Computed values

We ran optB88-vdW on rev-vdW-DF2 geometries on an ordered monolayer of the silanetriol C6H8O3Si (O-H* + R-Si(OH)3 → O-Si(OH)2R* + H2O, R = phenyl) on β-Si3N4(0001) with OH at 6.0 × 10¹⁴ cm⁻² and NH at 6.0 × 10¹⁴ cm⁻² (grafting density 4 molecules/nm², 2 per simulation cell) (remark: this kind of calculation missed its lab check; such changes were mostly too negative; the silanes aren't cross-linked) and found that its surface-dipole contribution to the work function change on coating (vacuum-level step, no band bending) is -2.53 eV.